Computed values

According to r2SCAN+rVV10, hexagonal ZrCuSn [P6₃mc] has a volume of 19 A^3/atom.

According to r2SCAN+rVV10, a cubic BaF₂(111)/rhombohedral BaSnF₆(112̄0) stack has a work of separation of 0.413 J/m², a shortest nearest-neighbor distance across the interface of 2.47 Å and an interfacial dipole shift of -0.423 eV.

At the r2SCAN+rVV10 level, an orthorhombic CaTiO₃(100)/orthorhombic GdAlO₃(001) stack shows a work of separation of 3.22 J/m², a shortest nearest-neighbor distance across the interface of 1.89 Å and an interfacial dipole shift of -0.299 eV.

At the r2SCAN meta-GGA level, cubic V₄Ga₂C [Fd3̄m] shows a volume of 12 A^3/atom.

At the r2SCAN+rVV10 level, Pm-3m NdCd(111) on P3221 SiO2(10-10) shows a shortest nearest-neighbor distance across the interface of 2.34 Å.

According to DFT-LDA, orthorhombic TmNi₂OsBe₂ [Cmmm] (remark: 4f moments left out) has a magnetic moment of 0.0 μB per atom.

According to r2SCAN meta-GGA, trigonal Ca₄Ag₄Bi₂O₉ [P3̄] (no spin) has an E_f of -1.7 eV atom⁻¹.

According to r2SCAN+rVV10, a cubic Au(111)/rhombohedral GaBO₃(101̄1) stack has a shortest nearest-neighbor distance across the interface of 2.27 Å and an interfacial dipole shift of -0.221 eV.

At the r2SCAN+rVV10 with HSE06 band edges level, the cubic PbTe(100)/tetragonal SrMoO₄(112) interface shows a valence band offset of PbTe with respect to SrMoO₄ of 3.53 eV and a conduction band offset of PbTe with respect to SrMoO₄ of -1.26 eV.

According to r2SCAN+rVV10, Pm-3m LaPd3(110) on I4/mcm Mo5Ge3(110) has a work of separation of 3.24 J/m², a shortest nearest-neighbor distance across the interface of 2.38 Å and a work function of LaPd₃ minus that of Mo₅Ge₃ of -0.665 eV.

According to r2SCAN+rVV10 with HSE06 band edges, the orthorhombic PbCl₂(001)/orthorhombic BaSi₂O₅(100) interface has a valence band offset of PbCl₂ with respect to BaSi₂O₅ of 0.0465 eV and a conduction band offset of PbCl₂ with respect to BaSi₂O₅ of -2.38 eV.

According to r2SCAN meta-GGA, rhombohedral V₂Be₃Si [R3̄m] has a magnetic moment of 0.0 μB per atom.

According to r2SCAN+rVV10 with HSE06 band edges, the orthorhombic Ca₂SiO₄(010)/tetragonal Sr₃SiO₅(110) interface has a valence band offset of Ca₂SiO₄ with respect to Sr₃SiO₅ of -1.17 eV and a conduction band offset of Ca₂SiO₄ with respect to Sr₃SiO₅ of -0.848 eV.

According to HSE06 with spin–orbit coupling, the interface of GaAsSb (Sb fraction 0.9375) with InAlAs (In fraction 0.75), strained to InP (110) has a conduction band offset of In₀.₇₅Al₀.₂₅As with respect to GaAs₀.₀₆₂₅Sb₀.₉₃₇₅ of -0.415 eV, a valence band offset of GaAs₀.₀₆₂₅Sb₀.₉₃₇₅ with respect to In₀.₇₅Al₀.₂₅As of 0.887 eV, a theoretical band gap E_g of GaAs₀.₀₆₂₅Sb₀.₉₃₇₅ of 0.428 eV and a theoretical band gap E_g of In₀.₇₅Al₀.₂₅As of 0.900 eV.

According to r2SCAN meta-GGA, a-ZrO₂ with a BaY overlayer (remark: a learned potential made the glass; this method failed a lab check: effective work function on HfO₂) has an effective gate work function φ_m,eff of 3.49 eV.

According to r2SCAN+rVV10, a cubic NdCd(110)/tetragonal ZnF₂(110) stack has a shortest nearest-neighbor distance across the interface of 2.36 Å and an interfacial dipole shift of -1.79 eV.

At the r2SCAN+rVV10 level, tetragonal NaSc₆Bi₃ [P4mm] (remark: the magnetic order is undecided) shows a maximum local moment m_max of 0.64 Bohr magnetons, a saturation magnetisation μ_0M_s of 0.00 T, a magnitude of the spin polarisation P at the Fermi energy of 0.00 % and an energetic preference for ferromagnetism over the lowest-lying alternative ordering of -4.2 meV per magnetic atom.

At the r2SCAN with HSE06 band edges level, a Ti₅Si₃/Si(111) Schottky junction shows an electron Schottky barrier of 0.321 eV and a hole Schottky barrier of 0.798 eV.

According to r2SCAN+rVV10, a cubic Ag(111)/rhombohedral CaSnF₆(011̄2) stack (remark: this method failed a lab check: work of separation) has a work of separation of 0.364 J/m².

At the r2SCAN+rVV10 level, a hexagonal Ru(101̄0)/orthorhombic AlGaN₂(010) [wurtzite (10-10)] stack, fit 2 shows a shortest nearest-neighbor distance across the interface of 2.00 Å and an interfacial dipole shift of 0.181 eV.

At the r2SCAN+rVV10 level, a cubic KCl(100)/cubic Na₂Te(111) stack shows a work of separation of 0.319 J/m², a shortest nearest-neighbor distance across the interface of 2.73 Å and an interfacial dipole shift of -0.439 eV.

According to r2SCAN+rVV10, a cubic Mo(110)/tetragonal ZrSiO₄(110) stack has a shortest nearest-neighbor distance across the interface of 2.08 Å and an interfacial dipole shift of 0.0879 eV.

According to r2SCAN+rVV10, a cubic KF(100)/monoclinic Li₃TaO₄(001) stack has a work of separation of 0.516 J/m², a shortest nearest-neighbor distance across the interface of 1.96 Å and an interfacial dipole shift of -1.84 eV.

According to r2SCAN+rVV10 with HSE06 band edges, the trigonal Ge₂Sb₂Te₅(0001)/cubic BeSe(110) interface has a valence band offset of Ge₂Sb₂Te₅ with respect to BeSe of 1.76 eV and a conduction band offset of Ge₂Sb₂Te₅ with respect to BeSe of -1.24 eV.

According to r2SCAN+rVV10 with HSE06 band edges, the orthorhombic Hf₃AlN(010)/cubic CaO(100) contact (remark: this method failed a lab check: a barrier's change between two metals on one substrate) has an electron Schottky barrier of 0.627 eV and a hole Schottky barrier of 4.69 eV.

At the r2SCAN+rVV10 level, a hexagonal MoTe₂(0001)/trigonal BaMg₂As₂(0001) stack shows a work of separation of 0.395 J/m², a shortest nearest-neighbor distance across the interface of 3.17 Å and an interfacial dipole shift of 0.0520 eV.

According to r2SCAN+rVV10, a cubic KH(100)/tetragonal BaO₂(001) stack, fit 2 has a work of separation of 0.271 J/m², a shortest nearest-neighbor distance across the interface of 2.68 Å and an interfacial dipole shift of -0.271 eV.

At the r2SCAN+rVV10 level, monolayer HfSe2 on Ga(010) shows an unrelaxed W_sep of 0.631 J/m², an interlayer spacing at the contact of 2.56 Å, a contact work function of 4.79 eV and a change in E_vac after adding the 2D layer of 0.0429 eV.

According to r2SCAN+rVV10 with HSE06 band edges, the orthorhombic Si₂CN₄(100)/SiO₂(100) (P4₁2₁2) interface has a valence band offset of Si₂CN₄ with respect to SiO₂ of 2.17 eV and a conduction band offset of Si₂CN₄ with respect to SiO₂ of 0.387 eV.

According to r2SCAN with HSE06 band edges, TiAl on CdS(10-10) (remark: this method failed a lab check: a barrier's change between two contacts on one III–V crystal; this method failed a lab check: a barrier's change between two nitrides or other such compounds on Si or Ge) has an electron Schottky barrier of 0.0500 eV and a hole Schottky barrier of 2.11 eV.

At the r2SCAN+rVV10 with HSE06 band edges level, P63/mmc Co(0001) on P63/mmc BN(0001), fit 2 (remark: this method failed a lab check: a barrier's change between two metals on one substrate) shows an electron Schottky barrier of 2.46 eV and a hole Schottky barrier of 3.06 eV.

At the r2SCAN meta-GGA level, monoclinic BiInHf₂O₈ [P2] shows a shear modulus G of 74 GPa and a Young's modulus of elasticity of 193 GPa.